DFT results

| crystal | symmetry | system | functional | net spin moment of the cell [μB] | largest spin moment on one atom [μB] |
|---|---|---|---|---|---|
| Y4OsBr4 | C2/c | Co substituting for Os, 1 in 4 | vdW-DF2 | 1.001 | 0.899 |